| Crystal | System | Theory | Remark | Result |
|---|---|---|---|---|
| amorphous SiO2 with 4.1 OH per nm² | etch step (*O)2SiF(OH) + HF(g) → (*O)SiF2(OH) + *OH (HF breaking the Si-O back bond), at a site where one Si atom starts bonded to F at 1.59, O at 1.59, O at 1.61, O at 1.63 Å, 1.45 nm² cell | HSE06-D3(BJ)//r2SCAN+rVV10 | not checked against measurements; one patch of a glass that a learned potential made; one site of one small amorphous model; the reference surface relaxed to a lower form; the surface is metastable, as it has a lower form | adsorption energy before reaction (negative if bound) -0.66 eV; reaction energy (from the separated reactants to the product) -0.28 eV; reaction energy (from the separated reactants to the product, at the best site found) -0.62 eV |
| amorphous In₂O₃ with one O atom replaced by N | at an O site originally bonded to In at 2.15 Å, In at 2.17 Å, In at 2.20 Å, In at 2.33 Å | HISS | a learned potential made the glass; not checked against measurements, and a related check on crystals missed; a single hole may be bound too weakly; one site in one model | effective correlation energy U 0.36 eV |